We ran PBE on indium at the tin position (InSn) in SnSi2Ge3 [P3m1] (substitution level 1/4) and found that its DOS within ~0.4 eV of EF is 0.096 states/eV per atom. We ran r²SCAN on neutral interstitial hydrogen (H(i)) in K2RhF6 [P-3m1] (27-atom host supercell) and found that its DOS within ~0.4 eV of EF is 0.244 states/eV per atom, its spin polarization ratio near the Fermi energy is -83.76 %, its net spin magnetization integrated over the cell is 2 μ_B and its largest single-site spin moment (m_max) is 0.495 μ_B. When silver at the calcium position (AgCa) in CaZn2Sb2 [P-3m1] (substitution level 1/6) is calculated with PBE, the DOS within ~0.4 eV of EF is 0.137 states/eV per atom. When Hf2TiCN2 [P-3m1] is calculated with PBEsol, the DOS within ~0.4 eV of EF is 0.324 states/eV per atom. When a sheet of Nb2SeTe3 is calculated with PBE, the DOS within ~0.4 eV of EF is 0.756 states/eV per atom. When B substituting for Si in CuGa2SiN4 [P-6m2] (1 in 4) is calculated with PBEsol, the DOS within ~0.4 eV of EF is 0.138 states/eV per atom. We ran PBE on Au3Zn [Cmce] and found that its DOS within ~0.4 eV of EF is 0.229 states/eV per atom. When Al substituting for Ga in Sr2In2GaPb [P3m1] (1 in 4) is calculated with PBE, the DOS within ~0.4 eV of EF is 0.461 states/eV per atom. When a neutral N-on-C antisite in Zr3CN2 [I4/mmm] (30-atom cell) is calculated with PBE, the DOS within ~0.4 eV of EF is 0.276 states/eV per atom. When niobium at the titanium position (NbTi) in TiTaSi4 [F222] (substitution level 1/6) is calculated with PBE, the DOS within ~0.4 eV of EF is 0.300 states/eV per atom. When ZnCdO2 [P4/mmm] is calculated with PBE+D4 (remark: doubtful), the DOS within ~0.4 eV of EF is 0.041 states/eV per atom. We ran PBEsol on TaTiN2 [P-6] and found that its DOS within ~0.4 eV of EF is 0.351 states/eV per atom. We ran revPBE+D3(BJ) on arsenic at the sulfur position (AsS) (site 1 of 2) in Sn2S2SeTe [P3m1] (25% As-doped) and found that its DOS within ~0.4 eV of EF is 0.421 states/eV per atom. When PtPdSi2 [P21/m] (-3% biaxial strain in the (010) plane, indexed on the ordered cell) is calculated with PBEsol, the DOS within ~0.4 eV of EF is 0.232 states/eV per atom. When a neutral zirconium antisite on the titanium site (ZrTi) (site 1 of 2) in Zr2Ti3N5 [C2/m] (30-atom host supercell) is calculated with PBE, the DOS within ~0.4 eV of EF is 0.398 states/eV per atom. We ran GFN1-xTB (tight binding) on a neutral Se interstitial in ZrSSe [P63mc] (24-atom cell) and found that its DOS within ~0.4 eV of EF is 0.566 states/eV per atom. When CdPt3 [Pm-3m] is calculated with PBEsol, the DOS within ~0.4 eV of EF is 0.799 states/eV per atom. We ran LAK on a neutral indium antisite on the arsenic site (InAs) in In2BP2As [I-4m2] (30-atom host supercell) (remark: doubtful) and found that its DOS within ~0.4 eV of EF is 0.234 states/eV per atom. When germanium at the aluminum position (GeAl) in G-phase MnAl12 (substitution level 1/24) is calculated with LDA, the DOS within ~0.4 eV of EF is 0.306 states/eV per atom. When cobalt at the iron position (CoFe) in C16 Zr2Fe (substitution level 1/8) is calculated with PBEsol, the DOS within ~0.4 eV of EF is 1.089 states/eV per atom. When a neutral silicon vacancy defect (VSi) (next to 1 Ge, 1 Si and 4 Ti) in HfTiSi3Ge [Cm] (24-atom host supercell) is calculated with r²SCAN, the DOS within ~0.4 eV of EF is 0.287 states/eV per atom. We ran r²SCAN on bismuth at the silicon position (BiSi) (site 4 of 4) in Ti3PdSi4 [Pm] (6.25% Bi-doped) and found that its DOS within ~0.4 eV of EF is 0.508 states/eV per atom. We ran LDA on δ-AuSn(11-20) [P63/mmc] (8.6 Å slab) and found that its DOS within ~0.4 eV of EF is 0.449 states/eV per atom. We ran LDA on magnesium at the gallium position (MgGa) (site 2 of 4) in Ga4N3P [P3m1] (substitution level 1/16) and found that its DOS within ~0.4 eV of EF is 0.053 states/eV per atom.